Computed values

Compound, Symmetry, System, Theory, Remark, Result
Sc2CSe, R3m, "(11-20) surface, 5.7 Å film", DFT (r2SCAN), -, surface formation energy 0.86 J/m²
orthorhombic ordered Sn0.25Si0.75, "Fmm2, #42", -, DFT-PBE, -, θD from elastic constants 374.7 K
trigonal Ag3LiMg2, "P-3m1, #164", -, DFT-PBE, -, atomic volume 17.8 Å³/atom
defect chalcopyrite Al2CdTe4, "I-4, #82", "neutral vacancy on the Al sublattice (site 1 of 2), supercell size: 35 atoms", DFT-PBE, -, cell spin magnetic moment 1 μ_B; largest local magnetic moment (spin contribution) 0.193 μ_B
beta-tin(IV) nitride, -, -, DFT (r2SCAN), doubtful: the gap is so narrow that the bands may be inverted, hole conductivity effective mass (directional harmonic mean) 2.676 mₑ
HfZrN2, I41/amd, "(001) surface, 6.8 Å film", DFT-PBEsol, -, DOS near EF (about ±0.2 eV) 0.365 states/eV per atom
tetragonal HfN4Ti2Zr, "I-4m2, #119", -, DFT (r2SCAN), -, DOS near EF (about ±0.4 eV) 0.388 states/eV per atom
2H-tin(IV) sulfide, -, -, revPBE+D3(BJ), -, atomic volume 21.5 Å³/atom
1T'-tantalum ditelluride, "C2/m, #12", "neutral vacancy on the Te sublattice (site 1 of 3), supercell size: 27 atoms", PBE+D3(BJ), -, average displacement of first-nearest-neighbor atoms away from the defect site -0.021 Å; maximum change in position of a host atom 0.151 Å
orthorhombic CdHgTe3Zn, "Imm2, #44", "(010) face, 4.6 Å thick film", MACE-MPA-0 (machine-learned potential), -, surface formation energy 0.12 J/m²
hexagonal C2HgPbTi4, "P-6m2, #187", "neutral vacancy on the C sublattice, supercell size: 32 atoms", optB88-vdW, -, DOS near EF (about ±0.4 eV) 0.569 states/eV per atom
monoclinic As2Ga4PSb, "Cm, #8", "(010) face, 8.2 Å thick film", DFT (r2SCAN), -, ionisation energy 5.20 eV
orthorhombic AsHfNi4P, "Cmmm, #65", -, DFT (r2SCAN), -, atomic volume 12.5 Å³/atom
orthorhombic HfO4W, "Cmmm, #65", "(010) face, 3.5 Å thick film", DFT-PBEsol, -, WF 4.77 eV
rhombohedral I6SbY, "R3, #146", -, PBE+D3(BJ), -, atomic volume 40.9 Å³/atom
gamma-CuTi, -, "(101) face, 8.3 Å thick film", DFT-PBEsol, -, DOS near EF (about ±0.2 eV) 1.000 states/eV per atom